{"formula": "bare Co(0001)", "case": "surface Co atom (bonded to 9 Co, and to 2 C and Ru of the adsorbate; 0.1 Å above the adsorbate-free surface's top heavy atom) beside intact adsorbed (benzene)(1,3-cyclohexadiene)ruthenium, coverage 1.19 per nm²", "xc": "r2SCAN ΔSCF on r2SCAN+rVV10 geometries", "remark": "its lab check passed, but had no case like this; partly dissociated, with a bond stretched by over 18%; its calibration, in a metal, may not carry over; about the mean of a spin-split line", "Co 2p3/2 core-level binding energy (CLBE, Fermi-level reference, aligned to one measured peak) [eV]": 778.50}
{"formula": "(0001)-oriented α-Al₂O₃ with its surface hydroxylated to 15.3 bridging OH per nm²", "case": "Co atom (in a molecule with no bond to the surface; bonded to 5 C and Co; one of 2 alike) of intact adsorbed dicobalt hexacarbonyl tert-butylacetylene, coverage 0.73 per nm²", "xc": "HSE06 ΔSCF on r2SCAN+rVV10 geometries", "remark": "its lab check passed, but had no case like this; its calibration, in a metal, may not carry over; less sure for a transition metal in a compound", "Co 2p3/2 core-level binding energy (CLBE, from the surface's pre-adsorption vacuum level, aligned to one measured peak) [eV]": 785.76}